Calculated properties

pristine Ru(0001), reaction [C2H5O]* + Ru(EtCp)(dmpd) → dmpd* + [C2H5O]Ru(EtCp) (Ru(EtCp)(dmpd) = (2,4-dimethylpentadienyl)(ethylcyclopentadienyl)ruthenium) at a full inhibitor layer of ethanol (bound by EtOH → C2H5O* + ½ H2; 5.7 per nm²), less one molecule per cell,, 1.57 nm² periodic slab model by r2SCAN+rVV10 (remark: not checked against measurements; from a constrained structure, not a true saddle) => transition-state energy relative to the separated reactants 2.66 eV, Ea from the adsorbed state 3.31 eV
amorphous Al2O3 with 7.2 OH per nm², reaction O-H* + MoO2Cl2 → O-MoO2Cl* + HCl at a full inhibitor layer of (dimethylamino)dimethyl(octyl)silane (bound by SiMe2(nOct)(NMe2) + H* → SiC10H23* + C2H7N; 2.7 per nm²), 1.11 nm² cell, gas at 10 Pa by transition-state theory on HSE06-D3(BJ)//r2SCAN+rVV10 (remark: not checked against measurements; an unconfirmed saddle; one patch of a glass that a learned potential made; the slab has a lower form; with estimated vibrations) => log10 of the net rate per site in s⁻¹ at 250 °C, ignoring competing reactions -7.5, log10 of the net rate per site in s⁻¹ at 400 °C, ignoring competing reactions -6.3, log10 of the net rate per site in s⁻¹ at 550 °C, ignoring competing reactions -5.4
pristine W(110), reaction HfCp(NMe2)3 → C11H22HfN3* + H* (by C-H scission; HfCp(NMe2)3 = (cyclopentadienyl)tris(dimethylamido)hafnium) at a full inhibitor layer of hexanethiol (bound by HexSH → C6H13S* + ½ H2; 6.1 per nm²), at a gas pressure of 10 Pa, in a 1.48 nm² simulation cell by transition-state theory on rev-vdW-DF2//r2SCAN+rVV10 (remark: not checked against measurements; from a constrained structure, not a true saddle; other bonds change too; the inhibitors move aside, over an unknown barrier; with estimated vibrations) => log10 of the rate constant from the adsorbed state in s⁻¹ at 250 °C -108.4
bare (100) face of TiN, HfCl4 adsorbed on a full inhibitor layer of bis(dimethylamino)dimethylsilane (bound by SiMe2(NMe2)2 → SiC4H12N* + C2H6N*; 1.1 per nm²), less one molecule per cell,, 1.78 nm² periodic slab model by rev-vdW-DF2//r2SCAN+rVV10 (remark: not checked against measurements) => E_ads of the molecule (negative = bound) -3.28 eV
amorphous HfO2 with 6.7×10¹⁴ OH/cm², HfCl4 adsorbed on a full inhibitor layer of pivalic acid (bound by tBuCOOH + OH* → C5H9O2* + H2O; 3.3 per nm²), 1.19 nm² periodic slab model by ωB97M-V//r2SCAN+rVV10 (remark: not checked against measurements; it binds more strongly between the inhibitors; one patch of a glass that a learned potential made) => E_ads of the molecule (negative = bound) -0.54 eV
bare Cu(111), reaction [C6H6N]* + TiBr4 → Br* + [C6H6N]TiBr3 at a full inhibitor layer of aniline (bound by aniline → C6H6N* + ½ H2; 5.4 per nm²), 1.48 nm² cell by rev-vdW-DF2//r2SCAN+rVV10 (remark: not checked against measurements; a lower path may exist; from a constrained structure, not a true saddle) => transition-state energy relative to the separated reactants 5.68 eV, Ea from the adsorbed state 6.07 eV
(0001) surface of wurtzite CoO bearing 5.7 bridging OH groups per square nanometre, representing cobalt native oxide, reaction C6H11O* + H2 → C6H12O + H* at a full inhibitor layer of 3-hexyne (bound by hexyne + H* → C6H11*; 2.8 per nm²), 1.40 nm² periodic slab model by r2SCAN+rVV10 => newly formed H-Co bond length in the product 1.60 Å
amorphous SiO2 with 4.1×10¹⁴ OH/cm², bis(N,N'-diisopropylacetamidinato)cobalt adsorbed, 1.45 nm² periodic slab model by rev-vdW-DF2//r2SCAN+rVV10 (remark: not checked against measurements; one patch of a glass that a learned potential made; the slab has a lower form) => E_ads of the molecule (negative = bound) -1.35 eV
disordered RuO2 layer on Ru(0001), with 3.8 OH per nm² (a model of ruthenium's native oxide), reaction C4H12NSi* + H2 → C4H13NSi + H* at a full inhibitor layer of bis(dimethylamino)dimethylsilane (bound by SiMe2(NMe2)2 + H* → SiC4H12N* + C2H7N; 1.9 per nm²), 1.57 nm² cell by optB88-vdW//r2SCAN+rVV10 (remark: r2SCAN+rVV10 missed its lab check on layers' densities and losses; its electronic state is in doubt; one patch of a glass that a learned potential made; the reference surface relaxed to a lower form) => Ea from the adsorbed state 2.13 eV, transition-state energy relative to the separated reactants 2.05 eV, adsorbed-product state energy with respect to the isolated reactants 0.53 eV, reaction energy between isolated reactants and isolated products 2.59 eV, ΔE, separated reactants → separated products, annealed surface 2.27 eV, reaction energy for desorption of the gaseous product 2.05 eV
pristine Mo(110), MoF6 adsorbed on a full inhibitor layer of trimethoxy(propyl)silane (bound by Si(nPr)(OMe)3 → SiC5H13O2* + CH2O* + ½ H2; 2.0 per nm²), less one molecule per cell,, 1.54 nm² periodic slab model by r2SCAN+rVV10 (remark: not checked against measurements; the reference layer relaxed to a lower form) => E_ads of the molecule (negative = bound) -5.00 eV
amorphous Si3N4 with 4.3 NH2 and 4.3 NH per nm², reaction Mo(CO)6 → MoC6O6(NH2)* (in which the surface's Si-N bond parts, with what it took from the surface in brackets) at a full inhibitor layer of octylphosphonic acid (bound by OctPO3H2 + NH2* → PC8H18O3* + NH3; 4.3 per nm²), 1.16 nm² cell by optB88-vdW//r2SCAN+rVV10 (remark: not checked against measurements; from a constrained structure, not a true saddle; its edge-sharing tetrahedra may be unusually reactive; one patch of a glass that a learned potential made; other bonds change too; the slab has a lower form) => transition-state energy relative to the separated reactants 7.92 eV, Ea from the adsorbed state 8.56 eV, ΔE‡ shift of the TS level by the inhibitor (inhibited − uninhibited, best site on each) 7.02 eV